Computed values

r²SCAN+D3(BJ) run on WMoS3Se (P3m1, No. 156), biaxial ε∥ = +1.2%, (0001) plane finished: electron band mass = 0.41 m_e